Simulation summary

V$_{12}$Ga$_3$Si (space group #47) was studied in r2SCAN, where its largest magnetic moment from the spin density integrated over an atomic sphere equals 1.07 Bohr magnetons.
Nb$_5$Mn$_4$P$_4$ (space group #87) was studied in r2SCAN, where its largest magnetic moment from the spin density integrated over an atomic sphere equals 2.40 Bohr magnetons and its stabilization energy of the best altermagnetic state over the best competing magnetic state equals -111 meV per magnetic atom.
Within r2SCAN, PuPt$_2$In$_7$ (space group #139) is found to have a largest magnetic moment from the spin density integrated over an atomic sphere of 5.27 Bohr magnetons.
Within r2SCAN, Sr$_2$BiRuO$_6$ (space group #14) is found to have a largest magnetic moment from the spin density integrated over an atomic sphere of 1.61 Bohr magnetons, an average spin splitting in the highest 1 eV of occupied states of 0.026 eV, a splitting between spin-up and spin-down bands averaged over the bottom 1 eV of empty states of 0.026 eV and a stabilization energy of the best altermagnetic state over the best competing magnetic state of -0.9 meV per magnetic atom.
CoAl$_2$F$_9$ (space group #12) was studied in r2SCAN+U, where its largest magnetic moment from the spin density integrated over an atomic sphere equals 3.20 Bohr magnetons.
Within r2SCAN+U, K4U3NpO12 (space group Im-3m) is found to have a largest magnetic moment from the spin density integrated over an atomic sphere of 1.88 Bohr magnetons.
Cs$_2$ReBr$_2$Cl$_4$ (space group #139) was studied in r2SCAN+rVV10, where its largest magnetic moment from the spin density integrated over an atomic sphere equals 1.83 Bohr magnetons.
Y2TiCo2 (space group Immm) was studied in r2SCAN, where its largest magnetic moment from the spin density integrated over an atomic sphere equals 1.02 Bohr magnetons.
Ti4V2N3S3 (space group C2/c) was studied in r2SCAN, where its largest magnetic moment from the spin density integrated over an atomic sphere equals 1.25 Bohr magnetons and its stabilization energy of the best altermagnetic state over the best competing magnetic state equals -49 meV per magnetic atom.
Within r2SCAN, Gd$_2$O$_2$Te (gadolinium oxytelluride) (space group #139) is found to have a largest magnetic moment from the spin density integrated over an atomic sphere of 6.85 Bohr magnetons.
Within r2SCAN, La2Cu2O5 (space group Pbam) is found to have a largest magnetic moment from the spin density integrated over an atomic sphere of 0.51 Bohr magnetons and a stabilization energy of the best altermagnetic state over the best competing magnetic state of -94 meV per magnetic atom.
Within r2SCAN+rVV10, C16H18Cu3N2O18P4 (space group P-1) is found to have a largest magnetic moment from the spin density integrated over an atomic sphere of 0.71 Bohr magnetons.